MACE-MPA-0 (machine-learned potential) gives Ba4Fe (space group Pm-3m) a lowest optical phonon frequency at Γ (imaginary shown as negative) of 25.06 1/cm.
DFT-PBEsol gives HfPdFeGa (space group F-43m, cubic) (remark: not the ground state) a lowest optical phonon frequency at Γ (imaginary shown as negative) of 167.1 1/cm.
PET-OMAD-S (machine-learned potential) predicts that SnSi6C3Ge4 (space group Imm2, orthorhombic) has a lowest optical phonon frequency at Γ (imaginary shown as negative) of 30.07 1/cm.
MACE-MPA-0 (machine-learned potential) gives V2MoFe (space group Fm-3m, cubic) a lowest optical phonon frequency at Γ (imaginary shown as negative) of 234.0 1/cm.
DFT-PBEsol predicts that FeCo3 (space group I4/mmm) has a lowest optical phonon frequency at Γ (imaginary shown as negative) of 203.3 1/cm.
PET-OMat-S (machine-learned potential) gives Ba2SnBi2 (space group Cmc21) a lowest optical phonon frequency at Γ (imaginary shown as negative) of 27.77 1/cm.
PET-OMat-S (machine-learned potential) gives UNi2P2O10 (space group P-1, triclinic) a lowest optical phonon frequency at Γ (imaginary shown as negative) of 99.89 1/cm.
DFT-PBEsol predicts that Y3NiIn5 (space group P-62m) has a lowest optical phonon frequency at Γ (imaginary shown as negative) of 81.09 1/cm.
MACE-MPA-0 (machine-learned potential) predicts that MnFe5Co2 (space group Pmmm, orthorhombic) has a lowest optical phonon frequency at Γ (imaginary shown as negative) of 145.0 1/cm.
DFT-PBEsol gives HfFeAuSi2 (space group I-4m2, tetragonal) a lowest optical phonon frequency at Γ (imaginary shown as negative) of 87.86 1/cm.
MACE-MPA-0 (machine-learned potential) gives Ti2Cr2C3N (space group R-3m, rhombohedral) a lowest optical phonon frequency at Γ (imaginary shown as negative) of 67.52 1/cm.
GFN1-xTB (tight binding) predicts that CuPt-ordered Ga2PAs (space group R3m) (at 1.5 GPa) has a lowest optical phonon frequency at Γ (imaginary shown as negative) of 56.69 1/cm.
DFT-PBEsol gives BaAg2SiO3Se (space group Cmm2) a lowest optical phonon frequency at Γ (imaginary shown as negative) of -25.83 1/cm.
SevenNet-l3i5 (machine-learned potential) predicts that CoCu3 (space group Pmmn, orthorhombic) (remark: not the ground state) has a lowest optical phonon frequency at Γ (imaginary shown as negative) of 109.7 1/cm.
DFT-PBEsol predicts that ordered Cd0.25Mg0.75Te (space group Pmm2, orthorhombic) has a lowest optical phonon frequency at Γ (imaginary shown as negative) of 35.79 1/cm, a mean high-frequency relative permittivity of 6.225, a photon energy at which the absorption coefficient reaches 10 μm⁻¹ of 2.793 eV, a 589 nm reflectivity of 24.66 %, a refractive index n (λ = 589 nm) of 2.959 and a k (589 nm) of 0.192.
DFT-PBEsol predicts that KFeTa2O6 (space group Fm-3m, cubic) (remark: not the ground state) has a lowest optical phonon frequency at Γ (imaginary shown as negative) of -171.0 1/cm.
PET-OMat-S (machine-learned potential) gives PtMo2Si2 (space group C2/m, monoclinic) a lowest optical phonon frequency at Γ (imaginary shown as negative) of 75.93 1/cm.
PET-OMAD-S (machine-learned potential) predicts that Ag2AuAl (space group P4/mmm, tetragonal) has a lowest optical phonon frequency at Γ (imaginary shown as negative) of 71.77 1/cm.
PET-OMat-S (machine-learned potential) predicts that Ni9ZnIn2 (space group P4/mmm, tetragonal) has a lowest optical phonon frequency at Γ (imaginary shown as negative) of 86.81 1/cm.
DFT-PBEsol predicts that Y6Sc2O (space group Fm-3m, cubic) has a lowest optical phonon frequency at Γ (imaginary shown as negative) of 52.44 1/cm.
MACE-MPA-0 (machine-learned potential) predicts that PtIn7 (space group Fm-3m, cubic) has a lowest optical phonon frequency at Γ (imaginary shown as negative) of -46.74 1/cm.
SevenNet-l3i5 (machine-learned potential) predicts that RuCo2PdNi4 (space group P-4m2, tetragonal) has a lowest optical phonon frequency at Γ (imaginary shown as negative) of 107.8 1/cm.
DFT-PBEsol gives Zn2SiO4 phase II (-3% uniaxial strain along [001], other dimensions held) a lowest optical phonon frequency at Γ (imaginary shown as negative) of 97.68 1/cm, a mean high-frequency relative permittivity of 3.471, a directionally averaged long-wavelength refractive index of 1.863 and a Δn (ne − no) of -0.036. When unstrained Zn2SiO4 (R-3) is measured, the refractive index is 1.72. When unstrained Zn2SiO4 (β) is measured, the size of the birefringence is 0.009 (at 589 nm).
PET-OMat-S (machine-learned potential) gives ordered Al0.8Ga0.2As (space group I-4, tetragonal) a lowest optical phonon frequency at Γ (imaginary shown as negative) of 100.4 1/cm.